Calculations on AuI3 (space group P-1) with r2SCAN+rVV10 yield a mean atoms-in-molecules (AIM) basin volume for Au of 23.1 Å^3 and a mean atoms-in-molecules (AIM) basin volume for I of 42.3 Å^3. With r2SCAN with spin–orbit coupling, we obtain for C16H12Cl2O3 (space group Cc) a spin-orbit-induced spin splitting in the valence band of 0.00 meV and a CB spin splitting of 0.00 meV.